Simulation summary

When the (01-15) facet of rhombohedral LaAgTi2O6 [No. 155] is calculated with r2SCAN, the surface energy is 0.91 J/m². We ran r2SCAN on monoclinic Y4ZrRuRhN [No. 5] and found that its bulk modulus is 96 GPa. We ran r²SCAN+U on cubic Be3FeO4 [No. 215] and found that its magnetic moment is 0.00 μB per atom. When CdZn3S4 [P-43m] is calculated with r2SCAN, the density is 4.33 g/cm³, the energy above competing phases is 18 meV/atom and the cohesive energy is 3.08 eV/atom. When monoclinic V5W5Si6 [No. 8] is calculated with r2SCAN, the density is 10.18 g/cm³, the energy above competing phases is 41 meV/atom, the cohesive energy is 6.11 eV/atom and the states at Fermi level is 0.63 per eV per atom. We ran r2SCAN on tetragonal ZnPd2S3 [No. 119] and found that its density is 5.39 g/cm³, its energy above competing phases is 51 meV/atom and its cohesive energy is 3.66 eV/atom. When orthorhombic NiTi2O5 [No. 63] is calculated with r2SCAN, the computed least direct gap is 1.56 eV. We ran r2SCAN on orthorhombic SrLaGa3O7 [No. 35] and found that its bulk modulus is 108 GPa. We ran r²SCAN+rVV10 on tetragonal La2PbSe [No. 141] and found that its volume is 32.4 Å³ per atom. When monoclinic OsPtBeSi [No. 4] is calculated with r2SCAN, the density is 13.92 g/cm³, the energy above competing phases is 155 meV/atom, the cohesive energy is 5.99 eV/atom and the states at Fermi level is 0.28 per eV per atom. We ran r2SCAN on Ti4SiN2 [Cmcm] and found that its London penetration depth without defects in r2SCAN, with any correction for spin-orbit coupling is 77 nm, its coherence length without defects in r2SCAN, with any correction for spin-orbit coupling is 471 nm, its product of λ and the phonons' mean square energy in r2SCAN, with any correction for spin-orbit coupling is 601 meV² and its logarithmic mean energy of the phonons that couple in r2SCAN, with any correction for spin-orbit coupling is 31.2 meV. We ran r2SCAN on orthorhombic FeSb2 (iron diantimonide) [No. 58] and found that its shear modulus is 64 GPa and its Young's modulus is 152 GPa. We ran r2SCAN on Ba3Mg2Cd3 [P63/mcm] and found that its width of the hyperbolic range of photon energy is 0.00 eV, its chroma C* is 5, its lightness L* is 84, its redness a* is -4, its yellowness b* is 3 and its least plasma energy over polarisations is 2.14 eV. When Sn6ON7 [R3m] is calculated with r2SCAN, the computed band gap is 0.00 eV. When rhombohedral TiSnO3 [No. 148] is calculated with HSE06, the computed least direct gap is 3.06 eV, the density is 4.11 g/cm³ and the energy above competing phases is 7 meV/atom. We ran r2SCAN on the (0 1 0) facet of orthorhombic RuGaAl [No. 43] and found that its surface energy is 1.93 J/m². We ran r²SCAN, from the Fermi surface on B1 niobium carbide and found that its mean plasma frequency is 7.71 eV. We ran r2SCAN on hexagonal Ag2V2Te3 [No. 194] and found that its computed band gap is 1.15 eV. When orthorhombic CsNb3O8 [No. 63] is calculated with HSE06, the formation energy is -2.72 eV per atom. We ran r2SCAN on hexagonal Nb3MoN4 [No. 187] and found that its phonon-limited resistivity at 300 K is 24.2 μΩ cm. When the (100) surface of Ra3SnO [Pm-3m] is calculated with r²SCAN+rVV10, the surface energy is 0.65 J/m². We ran r2SCAN on YTcB2 [Pnma] and found that its density is 6.85 g/cm³, its energy above competing phases is -31 meV/atom, its cohesive energy is 6.30 eV/atom and its states at Fermi level is 0.11 per eV per atom. When Y2RuB6 [Pbam] is calculated with r2SCAN, the bulk modulus is 206 GPa. We ran r2SCAN on tetragonal Ir3AlSi3 [No. 92] and found that its formation energy is -0.70 eV per atom.